First-principles data

Compound	Symmetry	System	Method	Remark	Electron affinity [eV]
CsGaSe3	P21/c	(010) surface, 6.4 Å film	PBE0@PBE	-	1.58
ordered GaTe0.5S0.5	-	2D form	r2SCAN meta-GGA	doubtful	4.28
huanzalaite (MgWO4)	-	(0 0 1) slab, 7.5 Å thin film	DFT (PBE)	-	4.13
Hf1 S5 Se1 Sn2	Cm	2D form, 1-layer-thick film	rev-vdW-DF2	-	5.74